Simulation summary

According to PBE0-D3(BJ)//ωB97X-D3(BJ), the gas-phase dissociative electron attachment e⁻ + AlOCl → AlCl⁻ + O (remark: not checked against measurements) has a minimum energy thermochemically required for the reaction at 0 K of 3.87 eV.

At the HISS level, a nitrogen-site vacancy (VN) in β-Si3N4 (on the N site with 3 Si neighbours at a mean 1.73 Å, net spin 0 μB at charge +3 and 1 μB at charge +2) (remark: one charge is never the lowest (negative U); from an extrapolated curve; such barriers missed their lab check, and real ones can be far lower) shows a classical electron capture barrier at charge +3 from the configuration coordinate diagram of 1.36 eV.

According to r2SCAN ΔSCF on r2SCAN+rVV10 geometries, a C atom (in CH3O3S, which has no bond to the surface; bonded to 3 H and S) of reacted MeSO3H (split into CH3O3S (with no bond to the surface) and H (on O)) on TiN(111) covered by 2/3 ML O + 1/3 ML OH, both on the N sites that continue the bulk lattice (coverage 1.08 per nm²) (remark: not checked against measurements; an idealized termination; other products may be lower) has an initial-state part of the C 1s shift (relative to C bonded to 3 H and S in gaseous MeSO3H, after adding the adsorbate-free surface's work function) of -1.24 eV.

At the r2SCAN+rVV10 level, the ligand transfer O* + SOCl2 → O-SOCl* + Cl*, which hands Cl to a top Hf atom (originally bonded to 5 O) on bare amorphous HfO2 (1.19 nm² cell) (remark: one patch of a glass that a learned potential made) shows an equilibrium length of the newly formed Cl-Hf bond in the optimized product structure of 2.38 angstrom and an equilibrium length of the newly formed S-O bond in the optimized product structure of 1.53 angstrom.